Simulation summary

| compound | case | method | remark | result |
|---|---|---|---|---|
| the aqueous cleavage of the Si-O bond of Si(CH3)3-OSi(CH3)2(OSi(CH3)3) by acid hydrolysis with H3O⁺ | 3 further explicit waters, etchant at 1 mol/L, direct path with no adduct | ωB97M-V/C-PCM//B3LYP-D4 | this method missed its lab check; the change with temperature is unreliable; probably too high, as the hydronium must stay beside the bond | log10 k (Eyring, per bond, k in s⁻¹, 80 °C, 1 M etchant) -1.2; log10 k (Eyring, per bond, k in s⁻¹, 160 °C, 1 M etchant) 0.0 |
| the aqueous cleavage of the Si-Si bond of SiH2(OH)-Si(GeH3)3 (a cluster model of SiGe) by HF2⁻ | 3 further explicit waters, etchant at 1 mol/L, associative path | r2SCAN-D4/SMD//B3LYP-D4 | this method missed its lab check; the change with temperature is unreliable | log10 k (Eyring, per bond, k in s⁻¹, 80 °C, 1 M etchant) 3.1 |
| aqueous reaction in which water, with the aid of HF, breaks the Si-Cl bond on post-halogen-etch silicon (modeled as the cluster SiH(SiH$_3$)$_2$-Cl) | 3 additional explicit H₂O, etchant at 1 mol L⁻¹, associative reaction path | r2SCAN-D4/SMD//B3LYP-D4 | this method missed its lab check; the change with temperature is unreliable; rough, as its top isn't a saddle | log10 k (Eyring, per bond, k in s⁻¹, 80 °C, 1 M etchant) 5.9 |
| HCl-induced splitting of the Si–N bond in a water-solvated silicon nitride cluster (Si(NH$_2$)$_3$-NHSiH$_3$) | 3 additional explicit water molecules, 1 M preassociated etchant, associative pathway | ωB97M-V/C-PCM//B3LYP-D4 | this method missed its lab check; the change with temperature is unreliable; probably overstates the barrier, as another protonated group would leave first; ωB97M-V's Si-N barriers are far below those from measured etch rates | log10 of the per-bond transition state theory rate in s⁻¹ at 80 °C with 1 M preformed etchant complex -9.0 |
| aqueous-phase reaction Ge(SiH$_3$)$_2$(OH)-GeH$_3$ + F⁻ (Ge–Ge cleavage, SiGe cluster model) | microsolvated by 3 additional H2O, c(etchant) = 1 mol/L, direct path without an adduct | LC-ωPBE-D3(BJ)/SMD//B3LYP-D4 | this method missed its lab check; the change with temperature is unreliable; ωB97M-V's barriers for Ge and SiGe are far above those from measured etch rates | log10 k (Eyring, per bond, k in s⁻¹, 80 °C, 1 M etchant) -10.3 |
| the aqueous cleavage of the Si-N bond of SiH-NH at a corner of the cage Si4(NH)6, whose other corners bear H (a cluster model of silicon nitride) by HF | 3 further explicit waters, etchant at 1 mol/L, associative path | PBE0-D3(BJ)/SMD//B3LYP-D4 | this method missed its lab check; the change with temperature is unreliable; ωB97M-V's Si-N barriers are far below those from measured etch rates | log10 k (Eyring, per bond, k in s⁻¹, 80 °C, 1 M etchant) 8.2 |
| reaction of H$_3$O⁺(aq) with the Ta$_2$O$_5$ model cluster TaO(OH)$_2$-OTaO(OH)$_2$ that hydrolyzes the Ta–O bond | 1 further explicit water, etchant at 1 mol/L, hydrolysis | ωB97M-V/C-PCM//B3LYP-D4 | this method missed its lab check; the change with temperature is unreliable; rough, as its top isn't a saddle; the metal has fewer neighbors than in many solids, so may react far more easily than its film; the metal may hold too few waters; with so few waters the separated reactants lie too high, so the etchant seems too reactive; ωB97M-V's barriers on metals are below measured ones; forms with a further bridge, which can be much lower, were left out | log10 k (Eyring, per bond, k in s⁻¹, 80 °C, 1 M etchant) -5.0; log10 k (Eyring, per bond, k in s⁻¹, 160 °C, 1 M etchant) -1.9 |
| H$_3$O⁺-assisted cleavage of the Si-N bond in SiH$_2$(NH$_2$)-NHSiH$_3$ (a model cluster for hydrogen-rich silicon nitride or polysilazane) by aqueous HF | 3 additional explicit water molecules, 1 M preassociated etchant, associative pathway | PBE0-D3(BJ)/SMD//B3LYP-D4 | this method missed its lab check; the change with temperature is unreliable; probably overstates the barrier, as another protonated group would leave first; ωB97M-V's Si-N barriers are far below those from measured etch rates | log10 of the per-bond transition state theory rate in s⁻¹ at 80 °C with 1 M preformed etchant complex 9.2 |
| Si-Si oxidation in the Si(OH)$_2$F-SiH$_3$ silicon cluster model by H$_2$O$_2$(aq) | 3 more waters included explicitly, 1 mol dm⁻³ etchant, oxidation proceeds stepwise | r2SCAN-D4/SMD//B3LYP-D4 | this method missed its lab check; the change with temperature is unreliable | log10 k (Eyring, per bond, k in s⁻¹, 80 °C, 1 M etchant) 5.4 |
| splitting of Si(CH$_3$)$_2$(OH)–CH$_3$ (a cluster mimicking low-k organosilica) at the Si–C bond by OH⁻ under aqueous conditions | microsolvated by 3 additional H2O, c(etchant) = 1 mol/L, direct path without an adduct | DLPNO-CCSD(T)/CBS//B3LYP-D4 plus ωB97M-V/SMD solvation | this method missed its lab check; the change with temperature is unreliable; B3LYP-D4 and ωB97M-V disagree, so the saddle may be misplaced | log10 k (Eyring, per bond, k in s⁻¹, 80 °C, 1 M etchant) -10.0 |
| aqueous oxidation of the Si-H bond of Si(OSiH3)3-H (a cluster model of silicon's native oxide) by H2O2 with NH3 | 3 more explicit waters, c(etchant) = 1 mol/L, etchant preassembled, oxidation in multiple steps | PBE0-D3(BJ)/SMD//B3LYP-D4 | this method missed its lab check; the change with temperature is unreliable | log10 of the per-bond transition state theory rate in s⁻¹ at 80 °C with 1 M preformed etchant complex 0.0 |
| Si-Si oxidation in the Si(OH)$_3$-SiH$_3$ silicon cluster model by Br$_2$(aq) | extra explicit H2O: 3, etchant: 1 mol/L, mechanism: one-step oxidation | ωB97M-V/C-PCM//B3LYP-D4 | this method missed its lab check; the change with temperature is unreliable | log10 k (Eyring, per bond, k in s⁻¹, 80 °C, 1 M etchant) -0.9 |
| the aqueous cleavage of the Si-Si bond of SiH2(SiH3)-SiH3 (a cluster model of silicon) by H2F3⁻ | 3 further explicit waters, etchant at 1 mol/L, associative path | DLPNO-CCSD(T)/CBS//B3LYP-D4 plus ωB97M-V/SMD solvation | this method missed its lab check; the change with temperature is unreliable | log10 k (Eyring, per bond, k in s⁻¹, 80 °C, 1 M etchant) -5.9 |
| splitting of the Si(OH)$_2$-Si bond by OH⁻ at a (100)-type edge atom of a water-solvated ten-atom silicon cage with dangling bonds saturated by hydrogen | 3 additional explicit H₂O, etchant at 1 mol L⁻¹, associative reaction path | r2SCAN-D4/SMD//B3LYP-D4 | this method missed its lab check; the change with temperature is unreliable | log10 k (Eyring, per bond, k in s⁻¹, 80 °C, 1 M etchant) 3.3 |
| aqueous cleavage of the Si-O bond of Si(OH)2-O in the ring Si(OH)2O(Si(OH)2O)3 (a cluster model of SiO2) by F⁻ | 3 additional explicit H₂O, etchant at 1 mol L⁻¹, associative reaction path | PBE0-D3(BJ)/SMD//B3LYP-D4 | this method missed its lab check; the change with temperature is unreliable | log10 k (Eyring, per bond, k in s⁻¹, 80 °C, 1 M etchant) 4.2 |
| HF-induced B–O bond rupture in aqueous solution for the borosilicate glass model B(OH)$_2$-OSi(OH)$_3$ | 3 additional explicit H₂O, etchant at 1 mol L⁻¹, associative reaction path | PBE0-D3(BJ)/SMD//B3LYP-D4 | this method missed its lab check; the change with temperature is unreliable | log10 k (Eyring, per bond, k in s⁻¹, 80 °C, 1 M etchant) 4.2 |